Relaxed structures from a DFT study of Si2H6 adsorbed on Ir(211) precovered with 1.6 acac per nm²

They can include metastable forms and reference structures, such as a clean host or a free molecule. Learned potentials proposed many of the starting structures, and made any amorphous part.

A slab (C15H27Ir120O6Si2), relaxed in rev-vdW-DF2 with the first 60 atoms held:
170
Lattice="13.643 0 0 -2.7286 13.3674 0 0 0 27.5" pbc="T T F"
Ir 6.822 0 6
Ir -0.273 1.337 6
Ir 6.276 2.674 6
Ir -0.819 4.01 6
Ir 5.73 5.347 6
Ir -1.364 6.684 6
Ir 5.184 8.02 6
Ir -1.91 9.357 6
Ir 4.639 10.694 6
Ir -2.456 12.031 6
Ir 2.183 0.446 6.788
Ir 8.732 1.782 6.788
Ir 1.637 3.119 6.788
Ir 8.186 4.456 6.788
Ir 1.091 5.792 6.788
Ir 7.64 7.129 6.788
Ir 0.546 8.466 6.788
Ir 7.094 9.803 6.788
Ir 0 11.139 6.788
Ir 6.549 12.476 6.788
Ir 11.187 0.891 7.575
Ir 4.093 2.228 7.575
Ir 10.642 3.565 7.575
Ir 3.547 4.901 7.575
Ir 10.096 6.238 7.575
Ir 3.002 7.575 7.575
Ir 9.55 8.912 7.575
Ir 2.456 10.248 7.575
Ir 9.004 11.585 7.575
Ir 1.91 12.922 7.575
Ir 0 0 8.363
Ir 6.549 1.337 8.363
Ir -0.546 2.674 8.363
Ir 6.003 4.01 8.363
Ir -1.091 5.347 8.363
Ir 5.457 6.684 8.363
Ir -1.637 8.02 8.363
Ir 4.912 9.357 8.363
Ir -2.183 10.694 8.363
Ir 4.366 12.031 8.363
Ir 9.004 0.446 9.151
Ir 1.91 1.782 9.151
Ir 8.459 3.119 9.151
Ir 1.364 4.456 9.151
Ir 7.913 5.792 9.151
Ir 0.819 7.129 9.151
Ir 7.367 8.466 9.151
Ir 0.273 9.803 9.151
Ir 6.822 11.139 9.151
Ir -0.273 12.476 9.151
Ir 4.366 0.891 9.938
Ir 10.914 2.228 9.938
Ir 3.82 3.565 9.938
Ir 10.369 4.901 9.938
Ir 3.274 6.238 9.938
Ir 9.823 7.575 9.938
Ir 2.729 8.912 9.938
Ir 9.277 10.248 9.938
Ir 2.183 11.585 9.938
Ir 8.732 12.922 9.938
Ir 6.795 0.001 10.715
Ir 13.342 1.332 10.712
Ir 6.246 2.671 10.722
Ir 12.802 4.01 10.709
Ir 5.706 5.343 10.714
Ir 12.244 6.675 10.719
Ir 5.157 8.011 10.722
Ir 11.701 9.357 10.721
Ir 4.617 10.689 10.71
Ir 11.157 12.021 10.72
Ir 8.705 1.775 11.448
Ir 6.527 12.466 11.448
Ir 2.149 0.438 11.458
Ir 1.614 3.113 11.455
Ir 8.162 4.452 11.452
Ir 1.053 5.79 11.467
Ir 7.609 7.133 11.483
Ir 0.504 8.46 11.459
Ir 7.07 9.792 11.486
Ir -0.026 11.137 11.453
Ir 11.186 0.878 12.294
Ir 4.112 2.192 12.303
Ir 10.651 3.561 12.264
Ir 3.555 4.899 12.261
Ir 10.11 6.227 12.324
Ir 3.006 7.609 12.299
Ir 9.544 8.911 12.29
Ir 2.455 10.251 12.261
Ir 9.009 11.595 12.343
Ir 1.915 12.922 12.297
Ir -0.001 0.005 13.109
Ir 6.564 1.337 13.146
Ir -0.524 2.684 13.095
Ir 6.004 4.019 13.147
Ir 12.549 5.348 13.129
Ir 5.456 6.669 13.12
Ir -1.634 8.013 13.119
Ir 4.91 9.363 13.107
Ir -2.164 10.697 13.139
Ir 4.361 12.036 13.111
Ir 8.963 0.425 13.762
Ir 1.895 1.789 13.779
Ir 8.411 3.112 13.75
Ir 1.343 4.451 13.781
Ir 7.921 5.776 13.778
Ir 0.831 7.142 13.795
Ir 7.332 8.456 13.834
Ir 0.235 9.781 13.766
Ir 6.765 11.174 13.77
Ir -0.329 12.49 13.769
Ir 10.864 2.236 14.513
Ir 3.718 3.574 14.504
Ir 3.188 6.188 14.508
Ir 9.782 7.559 14.55
Ir 2.096 11.562 14.532
Ir 4.297 0.886 14.56
Ir 10.284 4.853 14.59
Ir 2.66 8.897 14.589
Ir 9.191 10.235 14.588
Ir 8.698 12.939 14.577
O 6.805 8.404 15.907
H 5.075 11.519 16.28
H 0.559 1.414 16.356
O 3.166 9.659 16.389
C 2.993 11.012 16.386
C 11.701 2.269 16.47
C 10.363 2.833 16.548
H 12.526 2.987 16.523
O 10.31 4.205 16.514
O 9.978 8.072 16.47
C 9.832 9.419 16.53
H -2.467 13.026 16.464
O 4.22 0.544 16.631
C 12.112 0.867 16.553
H 12.215 6.364 16.552
H -1.733 9.938 16.614
C 8.482 10.006 16.581
C 1.6 11.501 16.587
O 8.554 13.221 16.664
C -0.066 0.64 16.828
H 8.252 2.536 16.805
C 7.298 9.155 16.78
H 4.03 12.872 16.787
H 0.918 10.703 16.909
C 4.187 11.788 16.874
H 8.441 10.948 17.141
H 9.256 1.089 17.167
C 9.199 2.183 17.241
C 10.991 10.109 17.198
C 1.312 12.796 17.201
H 10.809 11.186 17.293
H 8.735 6.029 17.781
H 0.085 0.698 17.923
H 4.378 11.53 17.931
Si 12.035 6.168 18.019
H 5.632 8.735 18.06
C 6.645 9.151 18.126
H 11.132 9.672 18.202
H 9.217 2.476 18.306
H -0.975 4.869 18.416
H 6.626 10.164 18.551
H -0.25 12.321 18.57
C 0.736 12.815 18.585
H -0.841 7.25 18.726
Si 9.812 6.241 18.786
H 7.257 8.526 18.801
H 3.35 0.477 18.943
H 1.366 12.235 19.277
H 9.56 7.563 19.456
H 9.647 5.204 19.859

A slab (C15H27Ir120O6Si2), relaxed in rev-vdW-DF2 with the first 60 atoms held:
170
Lattice="13.643 0 0 -2.7286 13.3674 0 0 0 27.5" pbc="T T F"
Ir 6.822 0 6
Ir -0.273 1.337 6
Ir 6.276 2.674 6
Ir -0.819 4.01 6
Ir 5.73 5.347 6
Ir -1.364 6.684 6
Ir 5.184 8.02 6
Ir -1.91 9.357 6
Ir 4.639 10.694 6
Ir -2.456 12.031 6
Ir 2.183 0.446 6.788
Ir 8.732 1.782 6.788
Ir 1.637 3.119 6.788
Ir 8.186 4.456 6.788
Ir 1.091 5.792 6.788
Ir 7.64 7.129 6.788
Ir 0.546 8.466 6.788
Ir 7.094 9.803 6.788
Ir 0 11.139 6.788
Ir 6.549 12.476 6.788
Ir 11.187 0.891 7.575
Ir 4.093 2.228 7.575
Ir 10.642 3.565 7.575
Ir 3.547 4.901 7.575
Ir 10.096 6.238 7.575
Ir 3.002 7.575 7.575
Ir 9.55 8.912 7.575
Ir 2.456 10.248 7.575
Ir 9.004 11.585 7.575
Ir 1.91 12.922 7.575
Ir 0 0 8.363
Ir 6.549 1.337 8.363
Ir -0.546 2.674 8.363
Ir 6.003 4.01 8.363
Ir -1.091 5.347 8.363
Ir 5.457 6.684 8.363
Ir -1.637 8.02 8.363
Ir 4.912 9.357 8.363
Ir -2.183 10.694 8.363
Ir 4.366 12.031 8.363
Ir 9.004 0.446 9.151
Ir 1.91 1.782 9.151
Ir 8.459 3.119 9.151
Ir 1.364 4.456 9.151
Ir 7.913 5.792 9.151
Ir 0.819 7.129 9.151
Ir 7.367 8.466 9.151
Ir 0.273 9.803 9.151
Ir 6.822 11.139 9.151
Ir -0.273 12.476 9.151
Ir 4.366 0.891 9.938
Ir 10.914 2.228 9.938
Ir 3.82 3.565 9.938
Ir 10.369 4.901 9.938
Ir 3.274 6.238 9.938
Ir 9.823 7.575 9.938
Ir 2.729 8.912 9.938
Ir 9.277 10.248 9.938
Ir 2.183 11.585 9.938
Ir 8.732 12.922 9.938
Ir 6.795 0.001 10.715
Ir 13.342 1.332 10.713
Ir 6.246 2.672 10.722
Ir 12.802 4.01 10.709
Ir 5.706 5.344 10.714
Ir 12.244 6.675 10.718
Ir 5.157 8.011 10.722
Ir 11.701 9.357 10.721
Ir 4.617 10.689 10.71
Ir 11.157 12.022 10.72
Ir 8.704 1.775 11.448
Ir 6.527 12.467 11.447
Ir 2.149 0.438 11.458
Ir 1.614 3.113 11.455
Ir 8.162 4.453 11.452
Ir 1.053 5.79 11.467
Ir 7.609 7.134 11.483
Ir 0.504 8.46 11.458
Ir 7.07 9.792 11.486
Ir -0.025 11.137 11.453
Ir 11.186 0.88 12.294
Ir 4.111 2.192 12.303
Ir 10.651 3.561 12.264
Ir 3.555 4.899 12.261
Ir 10.109 6.227 12.324
Ir 3.006 7.609 12.299
Ir 9.545 8.911 12.289
Ir 2.455 10.252 12.261
Ir 9.009 11.596 12.341
Ir 1.915 12.923 12.296
Ir -0.002 0.005 13.11
Ir 6.563 1.338 13.146
Ir -0.524 2.684 13.096
Ir 6.003 4.019 13.147
Ir 12.549 5.348 13.129
Ir 5.456 6.67 13.12
Ir -1.634 8.012 13.119
Ir 4.911 9.363 13.108
Ir -2.164 10.697 13.138
Ir 4.361 12.036 13.111
Ir 8.41 3.112 13.749
Ir 8.963 0.425 13.762
Ir 1.895 1.789 13.779
Ir 1.343 4.452 13.781
Ir 7.92 5.777 13.778
Ir 0.831 7.143 13.795
Ir 7.332 8.457 13.835
Ir 0.235 9.78 13.766
Ir 6.765 11.175 13.77
Ir -0.33 12.49 13.768
Ir 10.864 2.237 14.515
Ir 3.718 3.574 14.504
Ir 3.188 6.189 14.508
Ir 9.782 7.559 14.55
Ir 2.094 11.562 14.531
Ir 4.297 0.886 14.56
Ir 10.283 4.854 14.59
Ir 2.66 8.897 14.589
Ir 9.193 10.237 14.586
Ir 8.695 12.939 14.575
O 6.812 8.41 15.912
H 5.063 11.528 16.291
H 0.547 1.446 16.359
O 3.16 9.662 16.39
C 2.983 11.014 16.388
C 11.684 2.279 16.48
C 10.342 2.835 16.547
H 12.504 3.004 16.539
O 10.282 4.206 16.513
H 12.21 6.349 16.527
O 9.991 8.079 16.467
C 9.843 9.426 16.524
H -2.466 13.055 16.466
O 4.207 0.54 16.63
C 12.105 0.882 16.561
H -1.722 9.945 16.597
C 8.493 10.011 16.58
C 1.588 11.497 16.585
O 8.558 13.228 16.663
C -0.071 0.667 16.832
H 8.232 2.525 16.786
C 7.308 9.16 16.784
H 4.012 12.876 16.797
H 0.908 10.695 16.902
C 4.173 11.793 16.882
H 8.453 10.953 17.141
H 9.241 1.084 17.156
C 9.176 2.177 17.23
C 11.005 10.121 17.183
C 1.286 12.791 17.193
H 10.823 11.198 17.269
H 8.742 6.049 17.79
H 0.082 0.724 17.926
H 4.36 11.533 17.94
Si 12.044 6.172 17.998
H 5.668 8.7 18.082
C 6.66 9.163 18.132
H 11.149 9.693 18.191
H 9.184 2.471 18.295
H -0.962 4.876 18.402
H 6.593 10.189 18.521
H -0.348 12.374 18.492
C 0.666 12.807 18.558
H -0.823 7.261 18.684
Si 9.83 6.252 18.786
H 7.303 8.595 18.827
H 3.322 0.466 18.937
H 1.234 12.175 19.257
H 9.591 7.575 19.461
H 9.669 5.213 19.858

A slab (C15H27Ir120O6Si2), relaxed in rev-vdW-DF2 with the first 60 atoms held:
170
Lattice="13.643 0 0 -2.7286 13.3674 0 0 0 27.5" pbc="T T F"
Ir 6.822 0 6
Ir -0.273 1.337 6
Ir 6.276 2.674 6
Ir -0.819 4.01 6
Ir 5.73 5.347 6
Ir -1.364 6.684 6
Ir 5.184 8.02 6
Ir -1.91 9.357 6
Ir 4.639 10.694 6
Ir -2.456 12.031 6
Ir 2.183 0.446 6.788
Ir 8.732 1.782 6.788
Ir 1.637 3.119 6.788
Ir 8.186 4.456 6.788
Ir 1.091 5.792 6.788
Ir 7.64 7.129 6.788
Ir 0.546 8.466 6.788
Ir 7.094 9.803 6.788
Ir 0 11.139 6.788
Ir 6.549 12.476 6.788
Ir 11.187 0.891 7.575
Ir 4.093 2.228 7.575
Ir 10.642 3.565 7.575
Ir 3.547 4.901 7.575
Ir 10.096 6.238 7.575
Ir 3.002 7.575 7.575
Ir 9.55 8.912 7.575
Ir 2.456 10.248 7.575
Ir 9.004 11.585 7.575
Ir 1.91 12.922 7.575
Ir 0 0 8.363
Ir 6.549 1.337 8.363
Ir -0.546 2.674 8.363
Ir 6.003 4.01 8.363
Ir -1.091 5.347 8.363
Ir 5.457 6.684 8.363
Ir -1.637 8.02 8.363
Ir 4.912 9.357 8.363
Ir -2.183 10.694 8.363
Ir 4.366 12.031 8.363
Ir 9.004 0.446 9.151
Ir 1.91 1.782 9.151
Ir 8.459 3.119 9.151
Ir 1.364 4.456 9.151
Ir 7.913 5.792 9.151
Ir 0.819 7.129 9.151
Ir 7.367 8.466 9.151
Ir 0.273 9.803 9.151
Ir 6.822 11.139 9.151
Ir -0.273 12.476 9.151
Ir 4.366 0.891 9.938
Ir 10.914 2.228 9.938
Ir 3.82 3.565 9.938
Ir 10.369 4.901 9.938
Ir 3.274 6.238 9.938
Ir 9.823 7.575 9.938
Ir 2.729 8.912 9.938
Ir 9.277 10.248 9.938
Ir 2.183 11.585 9.938
Ir 8.732 12.922 9.938
Ir 13.347 1.331 10.708
Ir 6.236 2.663 10.721
Ir 12.804 4.007 10.716
Ir 5.701 5.345 10.716
Ir 12.245 6.682 10.718
Ir 5.153 8.016 10.719
Ir 11.704 9.352 10.717
Ir 4.611 10.687 10.715
Ir 11.16 12.018 10.716
Ir 4.065 13.365 10.711
Ir 2.16 0.443 11.456
Ir 8.69 1.772 11.463
Ir 1.625 3.118 11.453
Ir 8.15 4.446 11.46
Ir 1.059 5.793 11.463
Ir 7.612 7.122 11.456
Ir 0.517 8.458 11.452
Ir 7.063 9.801 11.461
Ir -0.023 11.13 11.451
Ir 6.522 12.473 11.453
Ir 11.184 0.895 12.269
Ir 10.644 3.561 12.26
Ir 3.557 4.914 12.286
Ir 10.111 6.207 12.293
Ir 2.995 7.589 12.344
Ir 9.556 8.911 12.263
Ir 2.459 10.238 12.295
Ir 9.007 11.623 12.302
Ir 1.917 12.921 12.269
Ir 4.103 2.228 12.355
Ir 13.641 0 13.104
Ir -0.523 2.664 13.093
Ir 5.992 4.014 13.086
Ir 12.542 5.343 13.14
Ir 5.472 6.683 13.116
Ir 11.995 8.016 13.143
Ir 4.929 9.363 13.122
Ir 4.384 12.039 13.098
Ir 6.551 1.333 13.159
Ir -2.175 10.693 13.152
Ir 1.335 4.444 13.743
Ir 8.989 0.436 13.778
Ir 1.916 1.778 13.776
Ir 8.41 3.121 13.768
Ir 7.921 5.783 13.783
Ir 0.758 7.127 13.779
Ir 7.347 8.464 13.78
Ir 0.228 9.774 13.763
Ir 6.815 11.146 13.785
Ir -0.331 12.475 13.751
Ir 10.887 2.236 14.528
Ir 9.718 7.581 14.507
Ir 9.189 10.204 14.503
Ir 2.111 11.585 14.505
Ir 4.273 0.832 14.602
Ir 10.282 4.888 14.593
Ir 3.181 6.235 14.585
Ir 2.687 8.917 14.579
Ir 8.669 12.913 14.568
Ir 3.734 3.547 14.651
O 5.334 4.152 16
H 12.784 3.257 16.249
C 12.046 2.445 16.278
O 2.68 3.974 16.39
H 5.417 10.648 16.357
O 12.148 0.038 16.47
O 4.235 0.154 16.523
C 10.666 2.924 16.544
O 10.494 4.28 16.508
C 2.907 11.581 16.47
C 1.568 12.151 16.54
H 3.738 12.293 16.537
C 2.707 5.303 16.571
C 5.219 5.277 16.567
C 3.981 6.031 16.566
H 5.071 8.917 16.624
C 3.312 10.171 16.561
H 6.749 6.726 16.708
O 2.47 9.168 16.658
H -0.545 11.828 16.736
C 12.602 1.187 16.768
H 1.043 1.496 16.928
H 6.425 1.769 16.941
H 0.594 5.553 16.858
C 4.764 9.936 16.887
H 8.676 2.4 17.118
H 3.99 6.985 17.1
H 0.459 10.391 17.12
C 0.393 11.483 17.197
H 7.24 5.102 17.269
C 6.419 5.828 17.265
C 1.537 5.854 17.34
H 9.878 1.117 17.435
C 9.706 2.202 17.446
H 1.579 6.949 17.4
C 0.198 1.245 17.601
H 4.901 10.093 17.973
H 0.401 0.274 18.068
Si 5.916 1.938 18.33
H 6.174 6.144 18.291
H 0.381 11.77 18.264
H 0.147 2.047 18.352
H 4.475 2.318 18.354
H 1.552 5.433 18.361
H 9.818 2.58 18.477
H 6.695 3.051 18.968
H 4.977 12.843 19.272
H 2.632 12.292 19.391
Si 6.351 0.021 19.613
H 6.349 0.345 21.073

A slab (C15H27Ir120O6Si2), relaxed in rev-vdW-DF2 with the first 60 atoms held:
170
Lattice="13.643 0 0 -2.7286 13.3674 0 0 0 27.5" pbc="T T F"
Ir 6.822 0 6
Ir -0.273 1.337 6
Ir 6.276 2.674 6
Ir -0.819 4.01 6
Ir 5.73 5.347 6
Ir -1.364 6.684 6
Ir 5.184 8.02 6
Ir -1.91 9.357 6
Ir 4.639 10.694 6
Ir -2.456 12.031 6
Ir 2.183 0.446 6.788
Ir 8.732 1.782 6.788
Ir 1.637 3.119 6.788
Ir 8.186 4.456 6.788
Ir 1.091 5.792 6.788
Ir 7.64 7.129 6.788
Ir 0.546 8.466 6.788
Ir 7.094 9.803 6.788
Ir 0 11.139 6.788
Ir 6.549 12.476 6.788
Ir 11.187 0.891 7.575
Ir 4.093 2.228 7.575
Ir 10.642 3.565 7.575
Ir 3.547 4.901 7.575
Ir 10.096 6.238 7.575
Ir 3.002 7.575 7.575
Ir 9.55 8.912 7.575
Ir 2.456 10.248 7.575
Ir 9.004 11.585 7.575
Ir 1.91 12.922 7.575
Ir 0 0 8.363
Ir 6.549 1.337 8.363
Ir -0.546 2.674 8.363
Ir 6.003 4.01 8.363
Ir -1.091 5.347 8.363
Ir 5.457 6.684 8.363
Ir -1.637 8.02 8.363
Ir 4.912 9.357 8.363
Ir -2.183 10.694 8.363
Ir 4.366 12.031 8.363
Ir 9.004 0.446 9.151
Ir 1.91 1.782 9.151
Ir 8.459 3.119 9.151
Ir 1.364 4.456 9.151
Ir 7.913 5.792 9.151
Ir 0.819 7.129 9.151
Ir 7.367 8.466 9.151
Ir 0.273 9.803 9.151
Ir 6.822 11.139 9.151
Ir -0.273 12.476 9.151
Ir 4.366 0.891 9.938
Ir 10.914 2.228 9.938
Ir 3.82 3.565 9.938
Ir 10.369 4.901 9.938
Ir 3.274 6.238 9.938
Ir 9.823 7.575 9.938
Ir 2.729 8.912 9.938
Ir 9.277 10.248 9.938
Ir 2.183 11.585 9.938
Ir 8.732 12.922 9.938
Ir 6.796 0 10.715
Ir 13.342 1.331 10.713
Ir 6.246 2.671 10.722
Ir 12.802 4.011 10.709
Ir 5.706 5.343 10.713
Ir 12.244 6.676 10.718
Ir 5.158 8.011 10.721
Ir 11.701 9.357 10.722
Ir 4.617 10.689 10.71
Ir 11.157 12.021 10.721
Ir 8.705 1.775 11.447
Ir 6.528 12.466 11.448
Ir 2.149 0.438 11.458
Ir 1.614 3.113 11.455
Ir 8.162 4.452 11.45
Ir 1.053 5.79 11.467
Ir 7.609 7.134 11.482
Ir 0.504 8.46 11.459
Ir 7.071 9.792 11.485
Ir -0.026 11.137 11.453
Ir 11.186 0.879 12.296
Ir 4.111 2.192 12.303
Ir 10.651 3.562 12.264
Ir 3.555 4.899 12.26
Ir 10.109 6.227 12.321
Ir 3.006 7.61 12.298
Ir 9.544 8.91 12.292
Ir 2.456 10.252 12.261
Ir 9.009 11.594 12.347
Ir 1.916 12.923 12.296
Ir -0.002 0.005 13.111
Ir 6.564 1.337 13.145
Ir -0.524 2.684 13.095
Ir 6.003 4.018 13.147
Ir 12.548 5.349 13.13
Ir 5.455 6.668 13.119
Ir -1.636 8.013 13.12
Ir 4.911 9.362 13.107
Ir -2.164 10.697 13.14
Ir 4.362 12.036 13.112
Ir 8.41 3.112 13.748
Ir 8.962 0.425 13.763
Ir 1.895 1.79 13.779
Ir 1.343 4.452 13.78
Ir 7.919 5.773 13.774
Ir 0.832 7.143 13.794
Ir 7.333 8.453 13.831
Ir 0.235 9.78 13.765
Ir 6.766 11.173 13.771
Ir -0.329 12.491 13.769
Ir 10.863 2.24 14.512
Ir 3.718 3.575 14.503
Ir 3.188 6.189 14.507
Ir 2.095 11.562 14.531
Ir 4.298 0.887 14.56
Ir 10.285 4.856 14.592
Ir 9.789 7.556 14.551
Ir 2.661 8.898 14.589
Ir 9.19 10.231 14.591
Ir 8.694 12.94 14.582
O 6.795 8.4 15.899
H 0.542 1.397 16.322
H 5.068 11.529 16.292
O 3.163 9.664 16.39
C 2.986 11.017 16.386
C 12.088 0.883 16.549
C 11.685 2.289 16.473
C 10.351 2.868 16.544
H 12.515 3.003 16.525
O 10.303 4.237 16.511
O 9.92 8.002 16.489
C 9.817 9.351 16.538
H -2.509 13.017 16.489
O 4.21 0.544 16.63
H -1.734 9.812 16.592
C 8.487 9.981 16.582
C 1.591 11.5 16.586
O 8.526 13.241 16.671
C -0.091 0.648 16.823
H 8.235 2.565 16.76
C 7.292 9.142 16.776
H 4.017 12.879 16.794
H 0.912 10.699 16.904
C 4.177 11.796 16.881
H 9.234 1.124 17.152
C 9.174 2.218 17.218
C 11.002 10.022 17.18
H 8.464 10.916 17.154
C 1.287 12.794 17.192
H 10.853 11.106 17.252
H 0.07 0.739 17.915
H 4.362 11.538 17.94
H 5.674 8.621 18.079
C 6.641 9.135 18.123
H 11.14 9.603 18.193
H 9.165 2.523 18.28
H 6.512 10.166 18.485
H -0.34 12.351 18.494
C 0.662 12.812 18.555
H 7.309 8.622 18.836
H 3.292 0.473 18.921
H 6.803 12.565 19.032
H 11.879 2.114 19.303
H 1.246 12.205 19.264
H 9.079 11.806 19.431
Si 7.941 12.592 19.998
Si 11.329 1.416 20.502
H 10.165 2.194 21.019
H 7.499 11.913 21.256
H 12.386 1.382 21.558

A slab (C15H27Ir120O6Si2), relaxed in rev-vdW-DF2 with the first 60 atoms held:
170
Lattice="13.643 0 0 -2.7286 13.3674 0 0 0 27.5" pbc="T T F"
Ir 6.822 0 6
Ir -0.273 1.337 6
Ir 6.276 2.674 6
Ir -0.819 4.01 6
Ir 5.73 5.347 6
Ir -1.364 6.684 6
Ir 5.184 8.02 6
Ir -1.91 9.357 6
Ir 4.639 10.694 6
Ir -2.456 12.031 6
Ir 2.183 0.446 6.788
Ir 8.732 1.782 6.788
Ir 1.637 3.119 6.788
Ir 8.186 4.456 6.788
Ir 1.091 5.792 6.788
Ir 7.64 7.129 6.788
Ir 0.546 8.466 6.788
Ir 7.094 9.803 6.788
Ir 0 11.14 6.788
Ir 6.549 12.476 6.788
Ir 11.187 0.891 7.575
Ir 4.093 2.228 7.575
Ir 10.642 3.565 7.575
Ir 3.547 4.901 7.575
Ir 10.096 6.238 7.575
Ir 3.002 7.575 7.575
Ir 9.55 8.912 7.575
Ir 2.456 10.248 7.575
Ir 9.004 11.585 7.575
Ir 1.91 12.922 7.575
Ir 0 0 8.363
Ir 6.549 1.337 8.363
Ir -0.546 2.674 8.363
Ir 6.003 4.01 8.363
Ir -1.091 5.347 8.363
Ir 5.457 6.684 8.363
Ir -1.637 8.02 8.363
Ir 4.912 9.357 8.363
Ir -2.183 10.694 8.363
Ir 4.366 12.031 8.363
Ir 9.004 0.446 9.151
Ir 1.91 1.782 9.151
Ir 8.459 3.119 9.151
Ir 1.364 4.456 9.151
Ir 7.913 5.792 9.151
Ir 0.819 7.129 9.151
Ir 7.367 8.466 9.151
Ir 0.273 9.803 9.151
Ir 6.822 11.14 9.151
Ir -0.273 12.476 9.151
Ir 4.366 0.891 9.938
Ir 10.914 2.228 9.938
Ir 3.82 3.565 9.938
Ir 10.369 4.901 9.938
Ir 3.274 6.238 9.938
Ir 9.823 7.575 9.938
Ir 2.729 8.912 9.938
Ir 9.277 10.248 9.938
Ir 2.183 11.585 9.938
Ir 8.732 12.922 9.938
Ir 6.795 0.001 10.715
Ir 13.342 1.332 10.712
Ir 6.246 2.672 10.722
Ir 12.802 4.01 10.709
Ir 5.706 5.344 10.714
Ir 12.244 6.675 10.718
Ir 5.157 8.011 10.722
Ir 11.701 9.357 10.721
Ir 4.617 10.689 10.71
Ir 11.157 12.022 10.72
Ir 8.704 1.775 11.448
Ir 6.527 12.467 11.448
Ir 2.149 0.438 11.458
Ir 1.615 3.113 11.455
Ir 8.162 4.453 11.452
Ir 1.053 5.79 11.467
Ir 7.609 7.134 11.483
Ir 0.504 8.46 11.458
Ir 7.07 9.792 11.486
Ir -0.025 11.137 11.453
Ir 11.186 0.88 12.294
Ir 4.111 2.192 12.303
Ir 10.651 3.561 12.264
Ir 3.555 4.899 12.261
Ir 10.11 6.227 12.323
Ir 3.006 7.609 12.299
Ir 9.545 8.911 12.289
Ir 2.456 10.252 12.261
Ir 9.009 11.596 12.341
Ir 1.915 12.923 12.296
Ir -0.002 0.005 13.11
Ir 6.563 1.338 13.146
Ir -0.523 2.684 13.096
Ir 6.003 4.019 13.147
Ir 12.549 5.348 13.129
Ir 5.456 6.67 13.12
Ir -1.634 8.012 13.118
Ir 4.911 9.363 13.108
Ir -2.164 10.697 13.138
Ir 4.361 12.036 13.111
Ir 8.41 3.112 13.75
Ir 8.963 0.425 13.762
Ir 1.895 1.789 13.779
Ir 1.343 4.452 13.781
Ir 7.92 5.777 13.778
Ir 0.831 7.143 13.795
Ir 7.332 8.456 13.835
Ir 0.235 9.781 13.766
Ir 6.765 11.175 13.77
Ir -0.33 12.49 13.768
Ir 10.864 2.237 14.515
Ir 3.718 3.574 14.504
Ir 3.188 6.189 14.508
Ir 9.782 7.559 14.549
Ir 2.095 11.562 14.531
Ir 4.297 0.886 14.56
Ir 10.283 4.854 14.59
Ir 2.66 8.897 14.589
Ir 9.193 10.237 14.586
Ir 8.695 12.938 14.575
O 6.813 8.408 15.912
H 5.066 11.525 16.288
H 0.548 1.445 16.361
O 3.161 9.661 16.389
C 2.985 11.014 16.387
C 11.686 2.279 16.48
C 10.343 2.835 16.547
H 12.505 3.003 16.538
O 10.284 4.206 16.514
H 12.212 6.35 16.523
O 9.993 8.079 16.466
C 9.844 9.426 16.524
H -2.466 13.054 16.464
O 4.21 0.541 16.63
C 12.106 0.881 16.561
H -1.722 9.948 16.598
C 8.493 10.01 16.58
C 1.591 11.498 16.585
O 8.557 13.228 16.663
C -0.07 0.665 16.832
H 8.233 2.526 16.787
C 7.309 9.158 16.784
H 4.017 12.875 16.794
H 0.91 10.697 16.903
C 4.177 11.791 16.88
H 8.452 10.951 17.141
H 9.242 1.084 17.156
C 9.178 2.177 17.23
C 11.004 10.122 17.184
C 1.292 12.792 17.195
H 10.822 11.199 17.271
H 8.748 6.049 17.794
H 0.082 0.72 17.926
H 4.364 11.532 17.938
Si 12.051 6.174 17.994
H 5.667 8.7 18.082
C 6.663 9.157 18.133
H 11.149 9.692 18.191
H 9.186 2.47 18.295
H -0.954 4.879 18.398
H 6.603 10.181 18.53
H -0.321 12.353 18.514
C 0.683 12.809 18.564
H -0.815 7.264 18.677
Si 9.838 6.254 18.787
H 7.303 8.579 18.822
H 3.322 0.469 18.935
H 1.272 12.197 19.264
H 9.6 7.576 19.462
H 9.68 5.215 19.86
